Computed values

When CoPd3Se6 (space group R-3) is calculated with vdW-DF-C09, the formation enthalpy is -0.2 eV/atom.
When Rb2NiBi2 (space group Cmcm) is calculated with GGA-PBEsol, the formation enthalpy is -0.2 eV/atom.
We ran r²SCAN on SrRh2As2 (space group P2_1/c) and found that its formation enthalpy is -0.9 eV/atom.
We ran N12 on Pd7Sn4Pb4 (space group Pm) (remark: doubtful: it includes the strain energy of another functional's geometry) and found that its formation enthalpy is -0.4 eV/atom.
We ran LDA on CsPbSe3 (space group P-1) (remark: doubtful: it includes the strain energy of another functional's geometry) and found that its formation enthalpy is -0.5 eV/atom.
When Sc4CoPd2Zn (space group R-3m) is calculated with AM05 (remark: doubtful: it includes the strain energy of another functional's geometry), the formation enthalpy is -0.6 eV/atom.
We ran MACE-MPA-0 (machine-learned potential) on Sc5SbAs3S (space group Imm2) and found that its formation enthalpy is -1.4 eV/atom.
When KRhTe2 (space group R3m) is calculated with HSE (remark: doubtful: it includes the strain energy of another functional's geometry), the formation enthalpy is -0.8 eV/atom.